Calculated properties

KGa2F6 in Fm-3m by r2SCAN meta-GGA -> ΔEf -2.67 eV/atom
Bi2CdMnO6 in R3, (11-23)-oriented surface by r2SCAN+U -> specific surface energy 0.80 J m⁻²
CaMg2Pd in Cmcm by r2SCAN meta-GGA -> majority-minus-minority spin polarisation of the current 0.00 %, minimum plasma frequency over all directions 4.49 eV, ħω_p (largest principal component) 6.27 eV, resistivity × mean free path (ρλ) 13.2 10⁻¹⁶ Ω m², ρλ figure of merit along the optimum axis 10.1 10⁻¹⁶ Ω m², worst-axis ρλ product 17.7 10⁻¹⁶ Ω m²
SrOs3PtSb12 in R-3, (11-20)-oriented surface by r2SCAN meta-GGA (remark: may be polar) -> specific surface energy 1.13 J m⁻²